Calculated properties

At the PET-OMat-S (machine-learned potential) level, Mo5W3N8 in Cm shows a ΔE_f of -0.42 eV/atom. Experimentally, ZnGaInO4 (amorphous) has a density of 5.9 g/cm³ (film, X-ray reflectivity). According to GGA-PBEsol, ZnGaInO4 in R3m (-1% uniaxial strain parallel to [11-20]) has a unit cell dimension a of 3.320 Å, a lattice parameter c of 25.87 Å, a crystallographic density D_x of 6.379 g/cm^3, an average nearest-neighbor distance of 1.983 Å, a minimum first-shell distance around Ga of 1.908 Å and a largest Ga–ligand distance in the first coordination shell of 1.977 Å. At the HSE06@PBE level, Ga3In5O12 in P1 (biaxially strained by +2% in the (001) plane) shows a theoretical minimum direct energy gap of 2.444 eV. At the GFN1-xTB (tight binding) level, GaN in P63/mmc (at 10 GPa) shows a second-order elastic constant C44 of 30.92 GPa.